First-principles data

formula & symmetry & case & functional & remark & mean electron effective mass [m_e] \\
\hline
SiGe5N8 & Pm & under biaxial strain of +1.5% in the (001) plane, other dimensions fixed & PBEsol & - & 0.27 \\
3R-MoSSe & - & ε_[11-20] = +2%, uniaxial & rev-vdW-DF2 & doubtful & 0.69 \\
ScZnInO4 & R3m & (11-20) in-plane biaxial strain of +2.25% & PBEsol & - & 0.25 \\
Sn3Ge5Se7Te & Pm & - & LDA & - & 0.19 \\
cubic BaZrO3 & Pm-3m & +2.4% axial strain along [111] at fixed cross-section & PBEsol & - & 0.48 \\
CdZnAl4O8 & Cm & - & PBEsol & - & 0.34 \\
Sn4SSe3 & Pm & +2% axial strain along [001] at fixed cross-section & rev-vdW-DF2 & doubtful & 0.17 \\
GaB5N6 & P-62m & - & rev-vdW-DF2 & doubtful & 1.01 \\
CuGaCl4 & P2/m & - & optB88-vdW & - & 0.66 \\
Cd3ZnS2Se2 & Pm & ε_[010] = +0.75%, uniaxial & PBE & - & 0.09 \\
SnGe4S3Te2 & R3m & - & rev-vdW-DF2 & - & 0.34 \\
NaReO4 & I41/amd & - & r2SCAN+rVV10 & - & 2.61 \\
cubic Sr2NiMoO6 & - & under 4.5 GPa & PBE & doubtful & 0.59 \\
Sr2OCl2 & Cmmm & - & PBEsol & - & 0.61 \\
ScBi2SbTe6 & R3m & under biaxial strain of +2.4% in the (0001) plane, other dimensions fixed & PBE+D3(BJ) & - & 0.21 \\
Na3Cl2I & P-6m2 & - & WC & - & 0.37 \\
rocksalt SrTe & - & under biaxial strain of +3% in the (001) plane, other dimensions fixed & SCAN & doubtful & 0.38 \\
In2TeSe & Cm & - & PBE+D3(BJ) & doubtful: the gap is so narrow that the bands may be inverted & 0.06 \\
AlB7N8 & Cm & - & r2SCAN+D3(BJ) & - & 1.47 \\
α-SnSe & Pnma & - & rev-vdW-DF2 & - & 0.14 \\
ZrSi2O6 & C222 & (001) in-plane biaxial strain of -2.4% & LDA & - & 0.58 \\
In2AlBN4 & Cm & - & rev-vdW-DF2 & - & 0.15 \\
KInTe2 & I4/mcm & - & PBE & - & 0.30 \\
GaBP2 & R3m & +1.6% biaxial strain in the (0001) plane & WC & - & 0.33 \\